{"formula": "CoFe", "sg": "R-3m", "observed": "CoFe (phase not stated): density 8031 kg/m³", "xc": "PBEsol", "lattice parameter along the a axis [Å]": 2.480, "c [Å]": 12.10, "ρ [g cm⁻³]": 8.871, "nearest-neighbor distance averaged over all atoms [Å]": 2.473}
{"formula": "Nb3Mo3PtAl", "sg": "R3, No. 146", "case": "-2% uniaxial strain along [0001]", "xc": "PBE", "lattice parameter along the a axis [Å]": 7.257, "c [Å]": 8.602, "ρ [g cm⁻³]": 10.01, "nearest-neighbor distance averaged over all atoms [Å]": 2.592, "shortest center-to-vertex distance in the Mo coordination polyhedron [Å]": 2.519, "longest Mo–neighbour distance in the first coordination sphere [Å]": 3.154}
{"formula": "YCrSeO6", "sg": "P-31c, No. 163", "xc": "PBE+U", "lattice parameter along the a axis [Å]": 5.039, "c [Å]": 9.701}
{"formula": "ZrSi3C2Ge2", "sg": "R3m, No. 160", "xc": "PBEsol", "lattice parameter along the a axis [Å]": 3.068, "c [Å]": 43.74, "ρ [g cm⁻³]": 4.817, "nearest-neighbor distance averaged over all atoms [Å]": 2.144}